DFT results

formula & space group & case & theory & remark & result \\
\hline
ordered ZnGe0.5Si0.5N2 & Pm, no. 6 & - & PBEsol & without LO-TO splitting & highest zone-center phonon frequency 967 cm⁻¹ \\
HfNb2VC4 & I4/mmm, no. 139 & - & PBEsol & - & elastic constant C33 661.4 GPa; elastic constant C44 169.2 GPa; Poisson's ratio (Hill average) 0.221; longitudinal speed of sound in a polycrystal 8.000 km/s; transverse speed of sound in a polycrystal 4.790 km/s; elastic Debye temperature 713.8 K \\
NbNi2Ga & Immm, no. 71 & - & HSE06 & - & density of states within about 0.4 eV of the Fermi level 0.397 states/eV per atom \\
ZrNbTi2N4 & Pmm2 & - & r²SCAN & - & formation energy -1.67 eV per atom \\
Rh2Cu3 & I4/mmm & at 8 GPa & PBEsol & - & lowest optical phonon at the zone centre (negative if imaginary) 105.2 cm⁻¹ \\
WMo8 & I4/mmm, no. 139 & +2.4% biaxial strain in the (100) plane & r2SCAN+SOC & - & density of states within about 0.2 eV of the Fermi level 0.557 states/eV per atom \\
Sr5MgS6 & C2/m, no. 12 & +1.2% uniaxial strain along [010] & PET-OMat-S (machine-learned potential) & without LO-TO splitting & highest zone-center phonon frequency 255 cm⁻¹ \\
NaMg2AlS4 & I-42m, no. 121 & - & AM05 & - & mean electron effective mass 0.27 electron masses \\